| Crystal | Space group | System | Theory | Remark | Result |
|---|---|---|---|---|---|
| cubic Y2O3 | Ia-3 | N on O's site next to Si on Y's site, charge +3, C1 symmetry | RPBE at r²SCAN's lattice | - | bond length N-O (at the defect) 1.409 Å; mean distance from Si to 3 O neighbours (for the defect's Si) 1.662 Å |
| OH-terminated α-cristobalite SiO2(101) bearing 4.9 single Si–OH groups per square nanometer | - | N atom (in C2CoNO3; bonded to O and Co) of the adsorbed product of the step Co(CO)3(NO) → Co(CO)2(NO)* + CO, surface coverage 0.61 nm⁻² | r²SCAN+rVV10 | the product may have lower forms | bond length N-O 1.18 Å; bond length N-Co 1.62 Å; height above the adsorbate-free surface's top heavy atom 1.4 Å |
| fluorinated monoclinic HfO2(001) with 7.6 × 10¹⁴ bridging F atoms/cm² | - | N atom (bonded to O of the surface) of reacted NF3 (split into NO (with O from the slab, with no bond to the surface) and 3 × F (on Hf)), surface coverage 0.95 nm⁻² | r²SCAN+rVV10 | one of several forms of this termination; the surface is metastable, as it has a lower form; other products may be lower | bond length N-O (to the surface) 1.10 Å; height above the adsorbate-free surface's top heavy atom 1.5 Å |